DFT results

Formula	Space group	Case	Theory	Remark	Substitutional energy [eV]
Hf2TiCN2	P-3m1, no. 164	hafnium-site niobium, 1 in 8	DFT-r2SCAN	-	1.25
Ba2Ga3Si	Fmmm, no. 69	silicon-site indium, 1 in 4	vdW-DF3-opt1	doubtful: it includes the strain energy of another functional's geometry	0.35